First-principles data

formula & space group & functional & result \\
\hline
Rb5AsSe4Cl2 & Amm2 & r²SCAN+rVV10 shifted to the HSE06 gap & static refractive index n(0) 1.86; clamped-ion dielectric permittivity ε(∞) 3.45; refractive index n (λ = 589 nm) 1.94; long-wavelength birefringence 0.007; Δn at 589 nm 0.023; direct absorption onset at α = 1 μm⁻¹ 2.90 eV \\
Zn2Au2AgCa & P-3m1 & r²SCAN & V_zz(Zn) 6.34 ×10²¹ V/m²; zinc electric field gradient (EFG) asymmetry parameter 0.00; Zn NQCC (absolute value) 18.7 MHz; highest NQR transition frequency for Zn 5.62 MHz \\
Sr3CoON2 & P4/mmm & r²SCAN & conduction-band effective mass 5.80 m₀ \\
ZnSi64 & P-43m & r²SCAN shifted to the HSE06 gap & static refractive index n(0) 4.29; clamped-ion dielectric permittivity ε(∞) 18.4; refractive index n (λ = 589 nm) 3.77; direct absorption onset at α = 1 μm⁻¹ 0.53 eV; calculated onset energy in excess of the band gap E_g 0.37 eV; direct absorption onset at α = 10 μm⁻¹ 0.68 eV \\